## hydroxylated monoclinic ZrO₂(-111) surface (4.5 bridging OH/nm²), surface Zr atom (bonded to 6 O, and to O of the adsorbate; 1.7 Å below the adsorbate-free surface's top heavy atom; one of 2 alike) beside the adsorbed product of the step OH* + CF3COOH → O2CCF3* + H2O, coverage 0.75 per nm²
r2SCAN on r2SCAN+rVV10 geometries results
remark: the product may have lower forms
Bader charge of Zr (ground state): 2.65 e
Bader charge of Zr (with the core hole, counting its charge): 2.70 e
range of the initial-state Zr 3d5/2 shifts over the like atoms (highest less lowest): 0.19 eV